Calculated properties

Compound	Space group	Case	Theory	Remark	Spin density integrated over the atom's Voronoi cell [electrons]
diamond cubic Si	Fd-3m	interstitial Nb, charge +2, spin 3/2, about Td symmetry, nucleus: Si with 4 Si at 2.35 to 2.36 Å, 4.54 Å from the atom with the most spin, mean of 12 alike	PBEsol on HSE06 geometries	sensitive to the k-mesh	0.012